PBEsol predicts that a cadmium dopant on an indium site in tetragonal InAl4P2As3 in I-4m2, #119 (site fraction 1/5) has a substitutional energy of 0.89 eV.
r2SCAN gives a gallium dopant on an indium site in monoclinic InAl3As2Sb2 in Cm, #8 (site fraction 1/4) a substitutional energy of -0.09 eV.